First-principles data

When the point defect O_Cl in tetragonal Cs₂SeF₂Cl₄ (I4/mmm) (site fraction 1/16) is calculated with DD-r2SCANH (remark: doubtful), the calculated largest spacing between adjacent energy levels near the Fermi level is 2.788 eV. We ran r2SCAN+rVV10+SOC on Sn substituting for Ga in Co2Ga2Ge (P-3m1) (1 in 12) (remark: doubtful: it includes the strain energy of another functional's geometry) and found that its energy of substitution is 0.57 eV. When the orthorhombic ordered InP₀.₄Sb₀.₆ (010) surface (Immm) (film thickness 11.5 Å) is calculated with BEEF-vdW, the WF is 4.51 eV. We ran AM05 on Sr3Ca3Zn4Ga2 (P3m1) and found that its average DOS within approximately ±0.4 eV of the Fermi level is 0.592 states/eV per atom.